Calculated properties

TcNb$_{10}$Bi$_{4}$TeO$_{36}$ (P-1, no. 2); r2SCAN meta-GGA; density 6.41 g/cm³; energy above competing phases 22 meV/atom; cohesive energy 5.93 eV/atom
InPd$_{2}$Sr$_{2}$ (C2/c, no. 15); r2SCAN+rVV10; density 6.62 g/cm³; energy above competing phases -38 meV/atom; cohesive energy 3.78 eV/atom; states at Fermi level 0.30 per eV per atom
HfCr$_{2}$InK$_{2}$S$_{8}$ (C2/m, no. 12); r2SCAN meta-GGA; density 3.53 g/cm³; energy above competing phases 67 meV/atom; cohesive energy 4.17 eV/atom; states at Fermi level 0.43 per eV per atom
Ba$_{3}$Ge$_{2}$N$_{2}$ (P2$_{1}$/m, no. 11); r2SCAN+rVV10; density 5.43 g/cm³; energy above competing phases -25 meV/atom; cohesive energy 4.29 eV/atom; states at Fermi level 0.20 per eV per atom
Nb$_{15}$Cu$_{2}$Ba$_{10}$Rb$_{3}$O$_{50}$ (P2/m, no. 10); r2SCAN meta-GGA; density 5.32 g/cm³; energy above competing phases 29 meV/atom; cohesive energy 6.32 eV/atom
Mo$_{4}$Cu$_{2}$Sr$_{3}$O$_{16}$ (P-4, no. 81); r2SCAN+U; density 4.85 g/cm³; energy above competing phases 67 meV/atom
TcSr$_{2}$LiO$_{6}$ (I4/m, no. 87); r2SCAN meta-GGA; density 5.19 g/cm³; energy above competing phases -52 meV/atom; cohesive energy 5.24 eV/atom
Ti$_{2}$Bi$_{2}$O$_{7}$ (P4$_{1}$2$_{1}$2, no. 92); r2SCAN meta-GGA; density 7.34 g/cm³; energy above competing phases 33 meV/atom; cohesive energy 5.47 eV/atom
V$_{14}$Si$_{5}$O$_{24}$ (P-3m1, no. 164); r2SCAN meta-GGA; density 4.77 g/cm³; cohesive energy 6.16 eV/atom
BiAu$_{2}$YLa$_{4}$ (C2/m, no. 12); r2SCAN+rVV10; density 8.60 g/cm³; energy above competing phases 59 meV/atom; cohesive energy 4.68 eV/atom; states at Fermi level 0.90 per eV per atom
Zr$_{3}$Ca$_{4}$BaRb$_{6}$O$_{14}$ (C2/m, no. 12); r2SCAN meta-GGA; density 4.79 g/cm³; energy above competing phases 44 meV/atom; cohesive energy 5.35 eV/atom
SrYNiGa3 (I-4m2); r2SCAN meta-GGA; density 5.61 g/cm³; energy above competing phases 39 meV/atom; cohesive energy 3.78 eV/atom; states at Fermi level 0.50 per eV per atom
RuGe$_{2}$ (C2/m, no. 12); r2SCAN meta-GGA; density 8.75 g/cm³; energy above competing phases 46 meV/atom; cohesive energy 4.90 eV/atom
RbF (P6$_{3}$/mmc, no. 194), spin-paired calculation; r2SCAN meta-GGA; density 3.91 g/cm³; cohesive energy 3.65 eV/atom [measured: RbF (Fm-3m): cohesive energy = 3.55 eV per atom; RbF (rock salt, Fm-3m): density = 3.843 g/cm³ (300 K, X-ray density)]
MoO$_{2}$H (I4/m, no. 87); r2SCAN+U; density 4.49 g/cm³; energy above competing phases 85 meV/atom
Sc2Sn3Cl12 (Pm); r2SCAN+rVV10; density 3.01 g/cm³; energy above competing phases 56 meV/atom; cohesive energy 3.80 eV/atom
Mo$_{3}$Nb$_{4}$Cu$_{4}$Se$_{14}$ (R-3, no. 148); r2SCAN+rVV10; density 7.01 g/cm³; energy above competing phases 59 meV/atom; cohesive energy 4.68 eV/atom
La2YIr (Pnma); r2SCAN meta-GGA; density 7.63 g/cm³; energy above competing phases 29 meV/atom; cohesive energy 5.31 eV/atom; states at Fermi level 0.89 per eV per atom
CrAlO$_{3}$ (P6$_{3}$/mmc, no. 194); r2SCAN meta-GGA; density 4.46 g/cm³; energy above competing phases 38 meV/atom; cohesive energy 5.95 eV/atom
Mo$_{2}$NbO$_{8}$ (C2/m, no. 12); r2SCAN+rVV10; density 4.10 g/cm³; energy above competing phases 91 meV/atom; cohesive energy 6.07 eV/atom; states at Fermi level 0.29 per eV per atom
La$_{2}$Ca$_{3}$Sb$_{3}$O$_{14}$ (C2/m, no. 12); r2SCAN meta-GGA; density 5.44 g/cm³; energy above competing phases 47 meV/atom; cohesive energy 5.39 eV/atom; states at Fermi level 0.29 per eV per atom
CaCdF6Rb2 (P4/mbm, no. 127); r2SCAN meta-GGA; density 4.20 g/cm³; energy above competing phases -2 meV/atom; cohesive energy 4.21 eV/atom
CaCd(SO4)2 (I-4m2); r2SCAN meta-GGA; density 3.91 g/cm³; energy above competing phases 29 meV/atom; cohesive energy 4.55 eV/atom
Al$_{6}$KO$_{2}$N$_{5}$ (P-4m2, no. 115); r2SCAN+rVV10; density 3.24 g/cm³; energy above competing phases 68 meV/atom; cohesive energy 5.74 eV/atom